DFT results

[LDA] trigonal S6Sn2Ti [P-3m1], biaxial ε_∥ = +2.4%, (0001) plane (remark: doubtful: the gap is so narrow that the bands may be inverted): orientationally averaged effective hole mass (harmonic average) = 0.732 m₀
[PBE] KLaSn2O6 [Fm-3m] (remark: doubtful): orientationally averaged effective hole mass (harmonic average) = 1.150 m₀, stiffness matrix element C11 = 282.2 GPa, Poisson's ratio ν_H in the Hill approximation = 0.258, polycrystalline longitudinal sound velocity = 6.515 km s⁻¹
[PBE+D4] MgO [P63mc]: orientationally averaged effective hole mass (harmonic average) = 1.073 m₀
[PBEsol] rhombohedral Al2GaInO6 [R3], +2.4% axial strain along [0001] at fixed cross-section: orientationally averaged effective hole mass (harmonic average) = 1.628 m₀, energy relative to the unstrained structure = 5.119 meV atom⁻¹, tension-positive uniaxial stress = 7.470 GPa
[PBE] cubic Al4CdMgO8 [F-43m], using the MgZnAl4O8 cell parameters: orientationally averaged effective hole mass (harmonic average) = 1.112 m₀
[LDA] bridgmanite (magnesium metasilicate) [Pnma], -0.75% strain applied along the [100] axis: orientationally averaged effective hole mass (harmonic average) = 1.423 m₀, energy relative to the unstrained structure = 0.697 meV atom⁻¹, tension-positive uniaxial stress = -3.343 GPa
[mBJ] orthorhombic potassium sulphide (K2S) [Pnma], using the Rb2S cell parameters (remark: doubtful): orientationally averaged effective hole mass (harmonic average) = 4.956 m₀
[PBEsol+D3(BJ)] Ge3Si3N8 [Pm], +0.5% uniaxial strain along [001]: orientationally averaged effective hole mass (harmonic average) = 1.170 m₀
[LAK] Ca3AsSb [Pmm2] (remark: doubtful): orientationally averaged effective hole mass (harmonic average) = 1.600 m₀
[PBE] orthorhombic Ca2O6TiZr [Pmm2] (remark: doubtful): orientationally averaged effective hole mass (harmonic average) = 1.742 m₀
[PBEsol] orthorhombic AlAsInP [Pmm2], +2% axial strain along [100] at fixed cross-section: orientationally averaged effective hole mass (harmonic average) = 0.168 m₀, energy relative to the unstrained structure = 3.589 meV atom⁻¹, tension-positive uniaxial stress = 2.388 GPa
[LDA] Sc3AlIn2N6 [P31m], on the lattice of Ga3AlIn2N6: orientationally averaged effective hole mass (harmonic average) = 1.583 m₀
[rev-vdW-DF2] ScB2N3 [Amm2], on the lattice of AlB2N3 (remark: doubtful): orientationally averaged effective hole mass (harmonic average) = 1.404 m₀
[r2SCAN] tetragonal PbS2Zn [P-4m2]: orientationally averaged effective hole mass (harmonic average) = 0.608 m₀
[LAK] tetragonal BInN2 [P-4m2]: orientationally averaged effective hole mass (harmonic average) = 0.368 m₀
[PBEsol] rutile HfO2 [P42/mnm], +0.8% biaxial strain in the (001) plane: orientationally averaged effective hole mass (harmonic average) = 2.015 m₀, energy relative to the unstrained structure = 1.699 meV atom⁻¹, average in-plane stress (tensile positive) = 3.022 GPa
[GFN1-xTB (tight binding)] trigonal SSe7W4 [P3m1]: orientationally averaged effective hole mass (harmonic average) = 0.882 m₀
[LDA] rhombohedral InN4Sc2Y [R3m], biaxially strained by -3.6% in the (0001) plane, cell otherwise fixed: orientationally averaged effective hole mass (harmonic average) = 0.395 m₀
[mBJ] tetragonal BaCu2O2 [I4_1/amd], biaxial ε_∥ = -3%, (100) plane: orientationally averaged effective hole mass (harmonic average) = 1.068 m₀
[PBEsol] Rb12IClBr10 [C2/m], at 4.5 GPa (remark: doubtful): orientationally averaged effective hole mass (harmonic average) = 0.979 m₀
[AM05] GaAl2PAs2 [Cm], -0.75% biaxial strain in the (001) plane: orientationally averaged effective hole mass (harmonic average) = 0.232 m₀
[PBEsol] rhombohedral La2O6ZnZr [R-3]: orientationally averaged effective hole mass (harmonic average) = 0.949 m₀
[PBEsol] titanium dioxide(B) [C2/m] (remark: doubtful): orientationally averaged effective hole mass (harmonic average) = 3.810 m₀ [expt.: TiO2 (anatase, I41/amd): hole mass 0.8 m_e]
[WC] indium(I) bromide (InBr), nanosheet: orientationally averaged effective hole mass (harmonic average) = 0.480 m₀